Simulation summary

| compound | case | theory | remark | result |
|---|---|---|---|---|
| Si(110):H (one H per topmost Si atom) versus amorphous SiO2, 4.1 OH/nm² | initial uptake of Si3H8 with no inhibitor, p_precursor = 10 Pa | transition-state theory on r2SCAN+rVV10 (no better than guessing on published processes) | this method missed its lab check on sticking probabilities; first steps on ideal surfaces, not a film's selectivity; one patch of a glass that a learned potential made; the slab has a lower form; this approach missed its lab check on selectivity | log10 of the uptake rate on H-terminated Si(110) over that on SiO2 at 400 °C -7.8; log10 of the uptake rate on H-terminated Si(110) over that on SiO2 at 500 °C -6.7; log10 of the uptake rate on H-terminated Si(110) over that on SiO2 at 600 °C -5.9 |
| a-Si3N4 with 4.3 NH2/nm² and 4.3 NH/nm² | bis(1-dimethylamino-2-propoxo)nickel adsorbed, 2.33 nm² of surface per supercell | transition-state theory on HSE06-D3(BJ)//r2SCAN+rVV10 | not checked against measurements; a lower, reacted state exists; one patch of a glass that a learned potential made; the slab has a lower form | k_B T² d ln k_des/dT for molecular desorption at 250 °C 1.19 eV; lg(k_des/s⁻¹), molecular desorption, T = 150 °C 4.5; lg(k_des/s⁻¹), molecular desorption, T = 250 °C 7.3; lg(k_des/s⁻¹), molecular desorption, T = 350 °C 9.1; lg(k_des/s⁻¹), molecular desorption, T = 450 °C 10.4 |
| clean Ru(0001) | H2O adsorbed on a full inhibitor layer of octylphosphonic acid (bound by OctPO3H2 → PC8H18O3* + ½ H2; 5.7 per nm²), supercell area 1.57 nm², p_gas = 10 Pa | transition-state theory on optB88-vdW//r2SCAN+rVV10 | r2SCAN+rVV10 missed its lab check on layers' densities and losses; includes a rearrangement of the surface | log10(θ) at adsorption-desorption equilibrium for the intact molecule, 250 °C, reactions ignored -3.8 |
| amorphous SiO2 with 4.1 OH/nm² | reaction O-H* + MoO2Cl2 → O-MoO2Cl* + HCl at a full inhibitor layer of phenylphosphonic acid (bound by PhPO3H2 + OH* → PC6H6O3* + H2O; 3.4 per nm²), less one molecule per cell,, 1.45 nm² of surface per supercell | optB88-vdW//r2SCAN+rVV10 | not checked against measurements; one patch of a glass that a learned potential made; the slab has a lower form | apparent activation energy relative to the separated reactants 0.07 eV; activation barrier from the adsorbed state 1.49 eV; ΔE_r for forming the adsorbed products from the non-interacting reactants 0.04 eV; overall energy change of reaction from isolated reactants to isolated products 0.07 eV |
| clean Cu(111) | reaction CoCp(CO)2 → C7H4CoO2* + H* (by C-H scission; CoCp(CO)2 = dicarbonyl(cyclopentadienyl)cobalt), 0.88 nm² of surface per supercell | rev-vdW-DF2//r2SCAN+rVV10 | not checked against measurements | ΔE_r for forming the adsorbed products from the non-interacting reactants -0.55 eV |
| disordered RuO2 layer on Ru(0001), with 3.8 OH per nm² (a model of ruthenium's native oxide), carrying the product of O-H* + Ru(tmm)(CO)3 → O-Ru(CO)3(tmm·H)* | reaction Ru(CO)3(tmm·H)* + H2 → RuH(CO)3* + tmm·H2, 1.57 nm² cell | rev-vdW-DF2//r2SCAN+rVV10 | not checked against measurements; a higher saddle may lie on the way; its electronic state is in doubt; one patch of a glass that a learned potential made | apparent activation energy relative to the separated reactants 1.10 eV |
| bare cubic-phase TaN(100) with a distortion | reaction Hf(NMe2)4 → C8H23HfN4* + H* (by C-H scission, on the surface's metal atoms; Hf(NMe2)4 = tetrakis(dimethylamido)hafnium) at a full inhibitor layer of 3-hexyne (bound by hexyne → C6H9* + ½ H2; 3.2 per nm²), less one molecule per cell,, 1.54 nm² of surface per supercell | rev-vdW-DF2//r2SCAN+rVV10 | not checked against measurements; an unconfirmed saddle; its electronic state is in doubt; the ideal slab's distortion is peculiar to this cell | apparent activation energy relative to the separated reactants 0.20 eV; activation barrier from the adsorbed state 1.08 eV; ΔE‡ shift of the TS level by the inhibitor (inhibited − uninhibited, best site on each) 3.04 eV |
| a-HfO2 (6.7 OH/nm²) bearing O-MoOF3* from O-H* + MoOF4 → O-MoOF3* + HF | reaction MoOF3* + H2 → MoHOF2* + HF, supercell area 1.19 nm², p_gas = 10 Pa | transition-state theory on ωB97M-V//r2SCAN+rVV10 | not checked against measurements; an unconfirmed saddle; one patch of a glass that a learned potential made; the precursor's own reaction is doubtful; with estimated vibrations | log10 of the net rate per site in s⁻¹ at 150 °C, ignoring competing reactions -10.6; log10 of the net rate per site in s⁻¹ at 250 °C, ignoring competing reactions -7.8; log10 of the net rate per site in s⁻¹ at 350 °C, ignoring competing reactions -5.9; log10 of the net rate per site in s⁻¹ at 450 °C, ignoring competing reactions -4.5 |
| clean TiN (100) facet | reaction Ru(chd)(CO)3 → C9H7O3Ru* + H* (by C-H scission, on the surface's metal atoms; Ru(chd)(CO)3 = tricarbonyl(1,3-cyclohexadiene)ruthenium) at a full inhibitor layer of aniline (bound by aniline → C6H6N* + ½ H2; 4.5 per nm²), less one molecule per cell,, 1.78 nm² of surface per supercell | rev-vdW-DF2//r2SCAN+rVV10 | not checked against measurements; other bonds change too | ΔE_r for forming the adsorbed products from the non-interacting reactants 1.20 eV |
| clean Mo(110) | reaction Ta(NtBu)(NMe2)3 → C10H26N4Ta* + H* (by C-H scission; Ta(NtBu)(NMe2)3 = (tert-butylimido)tris(dimethylamido)tantalum) at a full inhibitor layer of (dimethylamino)trimethylsilane (bound by SiMe3(NMe2) → SiC5H14N* + ½ H2; 2.0 per nm²), supercell area 1.54 nm², p_gas = 10 Pa | transition-state theory on r2SCAN+rVV10 | not checked against measurements; with estimated vibrations | Arrhenius activation energy for reaction from the adsorbed state (250 °C) 1.06 eV; log10 of the first-order pre-exponential factor for reaction of the adsorbed species in s⁻¹ at 250 °C 9.7; log k (base 10, k in s⁻¹) for the surface reaction from the adsorbed state at 250 °C -0.5; log10 of the reaction probability per impingement at T = 250 °C -14.9 |
| clean W(110) | reaction MoCl5 → MoCl4* + Cl* at a full inhibitor layer of phenylphosphonic acid (bound by PhPO3H2 → PC6H6O3* + ½ H2; 2.0 per nm²), less one molecule per cell,, supercell area 1.48 nm², p_gas = 10 Pa | transition-state theory on rev-vdW-DF2//r2SCAN+rVV10 | not checked against measurements; from a constrained structure, not a true saddle; other bonds change too; with estimated vibrations | log10 of the rate constant of the reverse reaction in s⁻¹ at 400 °C 9.2 |
| Cu native-oxide surrogate, Cu2O(100) with 5.6 bridging OH per square nanometer | reaction O-[C6H11]* + HfCl4 → O-HfCl3* + [C6H11]Cl at a full inhibitor layer of 3-hexyne (bound by hexyne + H* → C6H11*; 2.8 per nm²), supercell area 1.43 nm², p_gas = 10 Pa | transition-state theory on HSE06-D3(BJ)//r2SCAN+rVV10 | not checked against measurements; a higher saddle may lie on the way; an unconfirmed saddle; other bonds change too; the separated products may be too high; with estimated vibrations | log10 of the net rate per site in s⁻¹ at 150 °C, ignoring competing reactions -29.4; log10 of the net rate per site in s⁻¹ at 250 °C, ignoring competing reactions -21.9; log10 of the net rate per site in s⁻¹ at 350 °C, ignoring competing reactions -18.4 |